According to HSE06 hybrid DFT, Cu incorporated on the Ir sublattice (CuIr) in rhombohedral intermetallic RuIrNi₂Al₄ [R3̄m] (1 in 4) has a density of states N(E) averaged over approximately EF ± 0.4 eV of 0.352 states/eV per atom. According to AM05, Pb incorporated on the Al sublattice (PbAl) in 211 MAX phase Ti₂AlC (25% Pb) has a density of states N(E) averaged over approximately EF ± 0.4 eV of 0.394 states/eV per atom. At the PET-MAD-S 1.6 (machine-learned potential) level, the (101̄1) surface plane of rhombohedral dibarium nitride (Ba₂N) [R3̄m] (6.7 Å film) shows a surface energy γ of 0.28 J/m2. According to HISS, the (100) surface of NbZnGa [P4/nmm] (9.2 Å film) (remark: doubtful: it includes the strain energy of another functional's geometry) has a surface energy γ of 2.19 J/m2. At the r2SCAN meta-GGA level, the (010) surface plane of orthorhombic titanium cobalt phosphide TiCoP [Pnma] (7.0 Å film) shows a work function φ of 4.38 eV. According to DFT (PBEsol), the (010) surface plane of orthorhombic lithium magnesium indium oxide LiMgInO₃ [Imm2] (8.6 Å film) has a surface energy γ of 0.91 J/m2. At the r2SCAN+D3(BJ) level, monoclinic Po₆Bi₂As₄Se₃ [C2/m] shows a mean bond length at the As site for 6-fold coordination of 2.904 angstrom and a mean bond length at the Bi site for 6-fold coordination of 3.052 angstrom. According to optB86b-vdW, orthorhombic zirconium selenide ZrSe [Cmcm] has a volume per atom of 19.8 Å³ per atom. At the vdW-DF2 level, the (100) surface plane of tetragonal intermetallic Ni₄Au₃ [I4/mmm] (4.1 Å film) shows a density of states N(E) averaged over approximately EF ± 0.2 eV of 1.010 states/eV per atom, a DOS spin polarization near EF of -65.09 % and a largest on-site spin moment of 0.787 μB. According to HSEsol, the (001) surface plane of monoclinic intermetallic Fe₂IrRh₆ [C2/m] (12.9 Å film) has a calculated energy band gap of 0.00 eV. At the r2SCAN meta-GGA level, tetragonal intermetallic TaNb₇ [I4/mmm] shows a unit cell dimension a of 4.667 angstrom, a c of 13.24 angstrom, a crystallographic density Dx of 9.575 g/cm3, a mean nearest-neighbour distance of 2.850 angstrom and a closest atom–atom distance of 2.846 angstrom. According to r2SCAN meta-GGA, the (110) surface plane of tetragonal intermetallic MgPt₂Al [P4/mmm] (10.2 Å film) has a surface energy γ of 1.56 J/m2.